* Al$_{2}$O$_{3}$ (amorphous) on Ga$_{2}$O$_{3}$(-201) (β phase), O atom (bonded to 3 Al at 1.74 to 1.90 Å; 2.6 Å from the defect's centre; 4.7 Å into the amorphous Al2O3 from the interface) at an O vacancy (charge +2; 5.4 Å into the amorphous Al2O3 from the interface) in a stack: HSE06 ΔSCF (remark: atoms' shifts narrowly missed their lab check; one small model of the interface; the glass has partly ordered; includes a wider rearrangement of the stack; atoms move off their sites; includes this model's interface dipole) core-level O 1s binding-energy shift (relative to the mean line inside the β-Ga2O3 without the defect) 0.66 eV
* monoclinic HfO2(010) between TiN(001) electrodes with 3.7 more O per nm², O atom (bonded to 1 Ti at 1.94 Å and 2 Hf at 2.02 to 2.29 Å; 5.2 Å from the defect's centre; 2.0 Å into the monoclinic HfO2(010) from the electrode's outer plane) at an O vacancy (4.3 Å into the monoclinic HfO2(010) from the electrode's outer plane) in a stack: LAK ΔSCF on r2SCAN geometries (remark: atoms' shifts narrowly missed their lab check; one small model of the interface; includes a wider rearrangement of the stack; the shift's zero is unsure by a few tenths of an eV) core-level O 1s binding-energy shift (relative to the mean line 3 to 5.5 Å from the metal in the monoclinic HfO2(010) without the defect) -0.56 eV
* amorphous HfO$_{2}$ capacitor with TaN(001) electrodes and 4.8 excess O atoms per nm², O atom (bonded to 2 Ta at 2.16 to 2.23 Å and 2 Hf at 2.22 to 2.31 Å; 1.8 Å from the defect's centre; 1.9 Å into the amorphous HfO2 from the electrode's outer plane) at an O vacancy (2.0 Å into the amorphous HfO2 from the electrode's outer plane) in a stack: r2SCAN ΔSCF (remark: atoms' shifts narrowly missed their lab check; one small model of the interface; the stack has a lower, rebuilt form; includes a wider rearrangement of the stack; atoms move off their sites; a lower structure may be missing; the shift's zero is unsure by a few tenths of an eV) core-level O 1s binding-energy shift (relative to the mean line 3 to 5.5 Å from the metal in the amorphous HfO2 without the defect) -0.33 eV
* In-Ga-Zn oxide (amorphous, 4:2:3 metal atomic ratio), O atom (of those within 4 Å) whose 1s level changes most at an O vacancy holding one H (charge +1): HSE06 ΔSCF on r2SCAN geometries (remark: not checked against measurements; a learned potential made the glass; without the cell's charged background, about 0.2 eV higher per unit of positive charge; some sites include a lasting rearrangement of the glass) core-level O 1s binding-energy shift (relative to its element's mean in the defect-free film, mean over 18 sites) 0.20 eV, core-level O 1s binding-energy shift (relative to its element's mean in the defect-free film, lowest of 18 sites) -0.35 eV, core-level O 1s binding-energy shift (relative to its element's mean in the defect-free film, highest of 18 sites) 0.75 eV